Simulation summary

When LiFePO4 in Pnma is calculated with r²SCANh, the band gap by r2SCANh is 3.02 eV and the excess of the least direct gap over the band gap by r2SCANh is 0.04 eV.